Simulation summary

r2SCAN predicts that the cubic IrPtSi(110) surface (F4̄3m) (slab thickness = 6.0 Å) has a work function of 5.3 eV.